DFT results

crystal; symmetry; method; theoretical band gap [eV]; observed
h-boron nitride; P6_3/mmc, hexagonal; r²SCAN; 4.77; band gap = 5.97 eV (hexagonal, bulk)
TaNbCu3In3; P4mm, tetragonal; HSE; 0.00; -
RbKHgTe; F-43m; HSE; 2.47; -
Ba2RuCuN; P4/mmm, tetragonal; HSE; 0.00; -